Calculated properties

SrH2 (strontium dihydride) (Fm-3m), temperature: 300, carriers: holes, doping: 19 by AMSET in r2SCAN => AMSET-calculated hole mobility μh at 300 K 1257 cm²/(V s), p-type Seebeck coefficient S (10¹⁹ cm⁻³, 300 K, AMSET) 181 μV K⁻¹, peak thermoelectric power factor (PF) for holes calculated with AMSET at 300 K 9.9 μW/(cm K²)